Q: What does hybrid DFT (HSE06) give for carbon in an interstitial position (C_i) in monoclinic HfO2 (space group P2_1/c, No. 14) (charge +3, spin 1/2, about C1 symmetry, nucleus: O with 4 Hf at 2.10 to 2.26 Å, 3.01 Å from the atom with the most spin) (remark: this charge is never the stable one)?
A: The integrated p spin density inside the atomic PAW sphere is 0.012 electrons.

Q: What does hybrid DFT (HSE06) give for the copper-aluminum pair (Cu_i–Al_Si) in low quartz (SiO2) (charge -1, spin 1/2, about C2 symmetry, nucleus: O with 1 Si at 1.60 Å, 1 Al at 1.75 Å and 1 Cu at 2.07 Å, 2.07 Å from the atom with the most spin, mean of 2 alike) (remark: this charge is never the stable one)?
A: The integrated p spin density inside the atomic PAW sphere is 0.008 electrons.